Simulation summary

Rh₄Fe₃Mg (R3̄m)
functional: r2SCAN
absorption of a small sphere in water (400 to 700 nm): 9.8 μm²/μm³
absorption of a small sphere in water (700 to 1350 nm): 3.0 μm²/μm³